Task: estimate the r2SCAN+rVV10 result for MoO₆Sc₂ (No. 136).
Answer: enthalpy of formation -3.11 eV per atom

Task: estimate the r2SCAN with the RPA's correction result for a neutral La vacancy in LaRh2Ge2 (I4/mmm).
Answer: V_La formation energy (RPA-corrected) 4.31 eV

Task: estimate the DFT (r2SCAN) result for Al₅CaNi₂(121) surface (No. 71) (NM calculation).
Answer: work function Φ 4.11 eV

Task: estimate the r2SCAN+U result for BaCd₂O₈V₂(101̄1) surface (No. 147).
Answer: ionisation energy 6.78 eV

Task: estimate the DFT (r2SCAN) result for rhombohedral BaO₃Ti.
Answer: theoretical density 5.94 g/cc, E_hull (compound itself excluded from the hull) -40 meV atom⁻¹ and crystal binding energy relative to isolated atoms 6.44 eV per atom
As measured, BaO3Ti (phase not stated) has a density of 5.9873 g/cm³ (powder, X-ray density, calcined at 900 C, X-ray diffraction).

Q: What does HSEsol give for CaSc2Se4 (P2/m)?
A: The enthalpy of formation is -2.04 eV per atom.

Task: estimate the optB86b-vdW result for SnGe2Sb3 (C2/m).
Answer: theoretical density 5.82 g/cc, E_hull (compound itself excluded from the hull) 68 meV atom⁻¹ and DOS at EF 0.09 per eV per atom

Task: estimate the DFT (r2SCAN) result for ClGa₄₈Ir₁₆ (No. 69) (NM calculation).
Answer: calculated Eg 0.00 eV

Task: estimate the DFT (r2SCAN) result for MnPd₂(210) surface (No. 62).
Answer: surface energy 1.53 J m-2

Q: What does PBE0 give for F₄₈Hf₈VZn₇ (No. 148) (remark: the magnetic order is undecided)?
A: The max. atomic moment is 2.27 μB and the μ_0M_s is 0.03 T.

Task: estimate the DFT (r2SCAN) result for ZrVIr (Amm2).
Answer: enthalpy of formation -0.67 eV per atom

Q: What does DFT (r2SCAN) give for the (011) surface of Mg5Rh14B10 (Fmmm)?
A: The work function Φ is 4.49 eV.

Q: What does HSE06+D3 give for O₅PdSe₂ (No. 15)?
A: The magnetic moment per atom is 0.00 Bohr magnetons per atom.

Task: estimate the r2SCANh result for HfO₁₆Ti₇ (No. 71).
Answer: calculated Eg 3.19 eV

Q: What does hybrid DFT (HSE06) give for AlLa₃MgS₇ (No. 173)?
A: The V/N is 23.0 Å³/atom.

Q: What does DFT (r2SCAN) give for Ca₂MgMoO₆ (No. 14)?
A: The shear modulus of elasticity is 86 GPa and the tensile modulus is 215 GPa.

Task: estimate the DFT (r2SCAN) result for the (101) surface of GdPd2Si2 (I4/mmm).
Answer: work function Φ 3.00 eV

Task: estimate the DFT (r2SCAN) result for Ag₂Al₂SSe₃ (No. 5).
Answer: theoretical density 4.72 g/cc, E_hull (compound itself excluded from the hull) 3 meV atom⁻¹ and crystal binding energy relative to isolated atoms 3.71 eV per atom

Task: estimate the the study of adsorption in HSE06+D4 (starting from r2SCAN's structures) result for Ir₄SiZn₃(114) surface (No. 139).
Answer: H adsorption energy (HSE06+D4) -0.89 eV, HSE06-D4 adsorption energy of CO -2.73 eV and E_ads(H) − E_ads(CO) (HSE06+D4) 1.84 eV

Task: estimate the DFT (r2SCAN) result for Ti4ON (Cmmm).
Answer: V/N 12.2 Å³/atom

Q: What does r2SCAN+rVV10, against HSE06's band edges give for Li_Mg in Mg₄STe₃ (No. 25)?
A: The depth of the defect's deepest level from the nearer band edge is 0.68 eV and the acceptor transition level of the dopant relative to the valence-band maximum is 0.68 eV.

Q: What does hybrid DFT (HSE06) give for InO₆₄Sc₁₅Ta₁₆ (No. 5)?
A: The calculated band-gap energy (incl. SOC) is 5.71 eV.

Q: What does DFT (r2SCAN) give for AgAlTe2 (I-42d)?
A: The shear modulus of elasticity is 17 GPa and the tensile modulus is 47 GPa.

Q: What does hybrid DFT (HSE06) give for S₄SnZn₂ (No. 121)?
A: The V/N is 23.0 Å³/atom.

Q: What does r2SCAN, with faces that a learned potential relaxed and DFT didn't give for CaFe2O6 (P-31m)?
A: The nanoparticle formation energy ΔEf at a size of 5 nm, using slab models relaxed only with a machine-learned interatomic potential is -1.696 eV per atom.

Q: What does hybrid DFT (HSE06) give for BrLuO₃Ti (No. 12) (remark: without LO-TO splitting)?
A: The highest optical phonon frequency at Γ is 771 cm^-1.

Task: estimate the DFT (r2SCAN) result for Ba₉O₂₄Sc₂Si₆ (No. 148).
Answer: shear modulus of elasticity 52 GPa and tensile modulus 132 GPa

Task: estimate the the study of a defect (r2SCAN, against HSE06's band edges) result for Brᵢ in AsInS₄ (No. 82).
Answer: E_f(defect) at EF = (EV + EC)/2 for the most favorable chemical potentials 2.14 eV and interstitial formation energy at mid-gap (elemental reference) 1.06 eV

Q: What does r2SCANh give for GaO₄₈Rh₇Sr₁₆Ta₈ (No. 87)?
A: The V/N is 12.4 Å³/atom.

Q: What does DFT (r2SCAN) give for Be₂Ti₃ (No. 127) (NM calculation)?
A: The V/N is 13.9 Å³/atom.

Task: estimate the hybrid DFT (HSE06) result for Ba₄In₆O₁₃ (No. 45).
Answer: calculated smallest valence-to-conduction band separation at the same k-point 1.76 eV, theoretical density 6.64 g/cc and E_hull (compound itself excluded from the hull) 36 meV atom⁻¹

Task: estimate the DFT (r2SCAN) result for NaMnGe (P4/nmm).
Answer: magnetic moment per atom 1.31 Bohr magnetons per atom